Calculated properties

| Crystal | Case | Functional | Remark | O 1s BE shift (initial state only) vs. mean O BE of the defect-free film [eV] | Defect-induced initial-state shift in the O 1s binding energy of the same atom [eV] |
|---|---|---|---|---|---|
| low-density amorphous structure of InGaZnO4 at 5.24 grams per cubic centimetre | O atom (neighbours Ga at 1.77 Å (which has 4 O), Zn at 1.96 Å (4 O), Zn at 1.99 Å (4 O); 3.01 Å from the defect) at an O vacancy holding one H (charge -1; as H on metal; the missing O was bonded to 2 Ga and 1 Zn; nearest metals Ga at 1.8 Å, Zn at 2.0 Å, Ga at 2.8 Å, Zn at 3.1 Å and Zn at 3.6 Å) | DFT-r2SCAN | not checked against measurements; a learned potential made the glass; it may ionize in a larger cell; metals trap two of the electrons, and in HSE06 such forms are almost never as stable as charge +1; without the cell's charged background, about 0.2 eV higher per unit of positive charge; with the core hole its sign may differ | -0.04 | 0.20 |